DFT results

We ran GGA-PBEsol on the V_As^0 defect (next to 2 Al and 2 In) in InAl3P2As2 [Amm2] (32 atoms/cell) (remark: doubtful: the moment doesn't fit the electron count, so bands are partly filled on this k-mesh) and found that its net spin magnetic moment per cell is 0.569 μB and its largest local magnetic moment (spin contribution) is 0.043 μB.
We ran PET-OMat-S (machine-learned potential) on LaPtAuAl5(100) surface [Imm2] (thickness t = 8.3 Å) and found that its E_surf is 1.05 J m⁻².